First-principles data

DFT (PBEsol) run on Li₂IrGa (F-43m, no. 216) finished: resistivity anisotropy ρ_max/ρ_min = 1.00, intrinsic (phonon-limited) resistivity along the easy transport direction at 300 K = 6.75 μΩ·cm, resistivity of a square wire of width 8 nm at 300 K = 21.3 μΩ·cm, Drude relaxation time at 300 K = 16.7 fs, Drude plasma frequency ωp from PBEsol = 6.59 eV, electron-phonon resistivity at 77 K in the Ziman approximation = 1.10 μΩ·cm
DFT (PBEsol) run on LuAg2 (I4/mmm) finished: resistivity anisotropy ρ_max/ρ_min = 1.03, intrinsic (phonon-limited) resistivity along the easy transport direction at 300 K = 7.46 μΩ·cm, resistivity of a square wire of width 8 nm at 300 K = 21.5 μΩ·cm, Drude relaxation time at 300 K = 26.1 fs, Drude plasma frequency ωp from PBEsol = 4.98 eV, electron-phonon resistivity at 77 K in the Ziman approximation = 1.50 μΩ·cm
DFT (PBEsol) run on NaPdH (P4/mmm, no. 123) finished: resistivity anisotropy ρ_max/ρ_min = 1.26, intrinsic (phonon-limited) resistivity along the easy transport direction at 300 K = 5.49 μΩ·cm, resistivity of a square wire of width 8 nm at 300 K = 32.4 μΩ·cm
DFT (PBEsol) run on CeSi₅ (Immm, no. 71) finished: resistivity anisotropy ρ_max/ρ_min = 2.15, intrinsic (phonon-limited) resistivity along the easy transport direction at 300 K = 11.29 μΩ·cm, resistivity of a square wire of width 8 nm at 300 K = 22.7 μΩ·cm, Drude relaxation time at 300 K = 13.4 fs, Drude plasma frequency ωp from PBEsol = 5.13 eV, electron-phonon resistivity at 77 K in the Ziman approximation = 1.46 μΩ·cm